We ran r²SCAN on sigma-5 (210)[001] symmetric tilt grain boundary in fcc Al with Bi impurity (areal solute density 1/0.89 nm⁻²) (remark: this method missed its lab check) and found that its E_seg,min (from a bulk Al substitutional site, negative if bound) is -1.40 eV.